With HSE06 ΔSCF on r2SCAN+rVV10 geometries, we obtain for a surface Hf atom (bonded to 5 O and N, and to F of the adsorbate; 1.3 Å below the adsorbate-free surface's top heavy atom) beside reacted F2 (split into F (on N) and F (on Hf)) on aminated m-HfO₂(001) with 3.8 bridging NH₂/nm² and 3.8 bridging OH/nm² (surface coverage 0.95 nm⁻²) (remark: its lab check passed, but had no case like this; the surface is metastable, as it has a lower form; its calibration, in a metal, may not carry over; other products may be lower; less sure for a transition metal in a compound) a binding energy Eb of the hafnium 4f7/2 level with respect to the vacuum level of the surface without adsorbates (calibrated to one measured line) of 20.87 eV.